Within the learned potential PET-MAD, at its own relaxed structure and not DFT's, W5N8 (R32, rhombohedral) is found to have a mean atomic volume of the MLFF-optimized structure of 13.25 Å³ per atom, a MLFF-predicted E_form after MLFF relaxation of -0.033 eV per atom and a machine-learned force field energy above the hull of competing phases at MLFF-optimised geometries of 437 meV per atom.
Cr7MnSi16 (P4/mmm, tetragonal) was studied in r²SCAN, where its enthalpy of formation equals -0.3 eV per atom.
Fe3As4 (C2/m) was studied in r2SCAN+rVV10, where its net magnetic moment μ equals 0.0 μB per atom.
Cu3In2Sb4 (P3, trigonal) was studied in r2SCAN+rVV10, where its E_hull (compound itself excluded from the hull) equals 45 meV per atom, its crystal binding energy relative to isolated atoms equals 3.25 eV per atom and its density of states at the Fermi energy equals 0.18 per eV per atom.
MgFe4O5 (P-1, triclinic) was studied in r2SCAN+U, where its max. atomic moment equals 3.42 Bohr magnetons and its lowest energy among non-FM spin configurations, referenced to FM equals -36 meV per magnetic atom.
Co3(AsO4)2 (cobalt orthoarsenate) (Cmce, orthorhombic) was studied in r2SCAN+U, where its shear modulus of elasticity equals 61 GPa and its tensile modulus equals 159 GPa.
Within r²SCAN, CsRuO4(O2)Cl (P-1) (remark: the magnetic order is undecided) is found to have a max. atomic moment of 0.57 Bohr magnetons, a magnetization of 0.00 T and a lowest energy among non-FM spin configurations, referenced to FM of -1 meV per magnetic atom.
Within r2SCAN+U, LiCrHB2O6 (C2/c, monoclinic) is found to have a bulk modulus B of 163 GPa.